DFT results

Task: estimate the HSE result for polar orthorhombic (Pca21) HfO2 with Ti on 3.12% of the cation sites (stress-free, one quasi-random Hf31TiO64 cell) (remark: not checked against measurements).
Answer: cell parameter a 5.245 Å, cell length b 5.024 Å and c-axis lattice constant 5.055 Å

Q: What does r2SCAN+rVV10 give for Ruddlesden-Popper Ca3Ti2O7 ((001) film at +2% biaxial strain, space group Cmc21, the ideal Ruddlesden-Popper cell's axes a ≤ b) (remark: not checked against measurements)?
A: The lattice parameter along the a axis is 3.900 Å, the unit-cell dimension b is 3.900 Å, the c lattice parameter is 19.004 Å, the V/Z is 144.54 Å3 and the average bond angle at the anions bridging octahedra is 156.6 °.

Q: What does r²SCAN give for polar orthorhombic (Pca21) Hf0.5Zr0.5O2 with Y on 6.25% of the cation sites and compensating vacancies on 1.56% of the O sites ((111) film at -1% biaxial strain, one quasi-random Hf15Zr15Y2O63 cell) (remark: not checked against measurements)?
A: The cell parameter a is 5.248 Å, the cell length b is 5.052 Å and the c-axis lattice constant is 5.099 Å.

Task: estimate the LDA result for rutile TiO₂ with 2 Ti replaced by Bi and 1 oxygen vacancy in a supercell of 8 formula units (most stable configuration found, cell and ions fully relaxed, Cm symmetry, ideal rutile axes (a ≤ b)) (remark: not checked against measurements).
Answer: lattice parameter along the a axis 4.758 Å, unit-cell dimension b 4.758 Å, c lattice parameter 3.024 Å, V/Z 34.11 Å3 and maximum absolute deviation of the lattice angles α, β, γ from 90° 4.4 °

Q: What does LDA give for wurtzite GaN with Li on 8.33% of the cation sites and Nb on 8.33% of the cation sites (stress-free, one quasi-random Ga40Li4Nb4N48 cell) (remark: not checked against measurements)?
A: The cell parameter a is 3.192 Å and the c-axis lattice constant is 5.128 Å.

In experiments on YRh5 (P6/mmm), a = 5.141, c = 4.294 Å.
Q: What does r²SCAN give for YRh₅ [P6/mmm]?
A: The unit-cell edge length a is 5.183 Å and the c lattice constant is 4.291 Å.

Task: estimate the r²SCAN result for inverse perovskite Ca₃TlN.
Answer: unit-cell edge length a 4.915 Å

Task: estimate the GGA-PBEsol result for polar orthorhombic (Pca21) ZrO2 with Y on 3.12% of the cation sites and Ta on 3.12% of the cation sites (stress-free, one quasi-random Zr30YTaO64 cell) (remark: not checked against measurements).
Answer: cell parameter a 5.260 Å, cell length b 5.055 Å and c-axis lattice constant 5.075 Å